Simulation summary

transition state in the aqueous cleavage of the Ge-Si bond of GeH2(OH)-SiH3 (a cluster model of SiGe) by HF2⁻ with NH4⁺, 3 further explicit waters, etchant at 1 mol/L, its parts already together, direct path with no adduct; at this point: Ge-F forms, Ge-Si breaks and H transfer by B3LYP-D4/C-PCM → internuclear distance of the scissile Ge–Si bond to the leaving group 3.097 Å, imaginary-mode frequency ν_i (magnitude) 100 cm-1, length of the forming Ge–F bond 1.852 Å, angle between the forming bond and the leaving-group bond 165 degrees
second transition state in the aqueous oxidation of the Ge-Si bond of Ge(OH)3-SiH3 (a cluster model of SiGe) by H2O2 with F⁻, 3 further explicit waters, etchant at 1 mol/L, its parts already together, multistep oxidation; at this point: Ge-Si breaks by B3LYP-D4/C-PCM → internuclear distance of the scissile Ge–Si bond to the leaving group 2.553 Å, imaginary-mode frequency ν_i (magnitude) 214 cm-1
the transition state in the aqueous cleavage of the Ge-Si bond of Ge(SiH3)3-SiH3 (a cluster model of SiGe) by HF with H3O⁺, 3 further explicit waters, etchant at 1 mol/L, its parts already together, direct path with no adduct; at this point: Ge-F forms, Ge-Si breaks and 3 H transfers by B3LYP-D4/C-PCM → internuclear distance of the scissile Ge–Si bond to the leaving group 2.648 Å, imaginary-mode frequency ν_i (magnitude) 1301 cm-1, length of the forming Ge–F bond 2.860 Å, angle between the forming bond and the leaving-group bond 156 degrees
intermediate in the aqueous cleavage of the Ge-Si bond of Ge(OH)3-SiH3 (a cluster model of SiGe) by F⁻ with NH4⁺, 3 further explicit waters, etchant at 1 mol/L, its parts already together, associative path; at this point: adduct by B3LYP-D4/C-PCM → internuclear distance of the scissile Ge–Si bond to the leaving group 2.388 Å, d(Ge–F) of the new bond 2.067 Å, angle between the newly formed bond and the leaving-group bond 83 degrees
HF₂⁻ cleavage TS of the Ge-Si bond of the SiGe cluster model GeH₂(SiH₃)-SiH₃ in aqueous solution, 1 further explicit water, etchant at 1 mol/L, direct path with no adduct; at this point: Si-F forms, Ge-F forms, Ge-Si breaks and H transfer by B3LYP-D4/C-PCM → internuclear distance of the scissile Ge–Si bond to the leaving group 3.400 Å, imaginary-mode frequency ν_i (magnitude) 459 cm-1, length of the forming Ge–F bond 1.861 Å, angle between the forming bond and the leaving-group bond 162 degrees